First-principles data

Crystal & Symmetry & System & Functional & Remark & ⁹¹Zr Fermi contact term A$_{iso}$ [MHz] \\
\hline
monoclinic ZrO2 & P21/c & N on O's site, charge 0, spin 1/2, on the O site with 3 Zr at a mean 2.09 Å, about C1 symmetry, nucleus: Zr with 6 O at 2.04 to 2.27 Å and 1 N at 2.20 Å, 2.2 Å from the atom with the most spin & PBEsol on HSE06 geometries & this charge is never the stable one; the isotropic part is numerically unsure by about 3 MHz; the isotropic part lacks core polarization & 7.71 \\
hafnium zirconate & Pc & complex of a zirconium-site vacancy and an oxygen-site vacancy, polar orthorhombic phase, Hf and Zr in alternate (001) planes, charge -1, spin 1/2, on the O site with 1 Hf and 2 Zr at a mean 2.11 Å, about C1 symmetry, nucleus: Zr with 7 O at 2.07 to 2.27 Å, 3.79 Å from the atom with the most spin & r2SCAN on HSE06 geometries & this charge is never the stable one; the isotropic part is numerically unsure by about 3 MHz; the isotropic part lacks core polarization; in a test radical the isotropic part was over 25% off the all-electron value & 3.91 \\